Computed values

When BaFeTeO6 (P312) is calculated with r2SCAN (remark: doubtful), the mean atomic volume is 14.9 A^3/atom.
We ran PBEsol on Ta3Mo (Cmmm) and found that its mean atomic volume is 17.0 A^3/atom.
When TiV₄W (F4̄3m, No. 216) (-2% biaxial strain in the (001) plane) is calculated with r2SCAN (remark: without LO-TO splitting), the highest Γ-point phonon frequency is 398 cm⁻¹.
When Nb5VMo2 (C2) (-3% uniaxial strain along [100]) is calculated with PBEsol, the near-Fermi-level density of states (DOS, window half-width ≈ 0.2 eV) is 0.973 states/eV per atom, the strain-induced change in total energy is 5.493 meV per atom and the uniaxial normal stress (compression negative) is -4.387 GPa.
When W₂IrRh (Pmm2, No. 25) is calculated with PBEsol (remark: without LO-TO splitting), the highest Γ-point phonon frequency is 213 cm⁻¹.
When VWNbRu (F-43m) is calculated with PBEsol (remark: without LO-TO splitting), the highest Γ-point phonon frequency is 245 cm⁻¹.
We ran revTPSS on V2CGe (P63/mmc) (at 9 GPa) and found that its mean atomic volume is 11.1 A^3/atom.
When Li₄CuPBrCl (Imm2, No. 44) is calculated with optPBE-vdW, the formation energy from the elements is -1.11 eV atom⁻¹.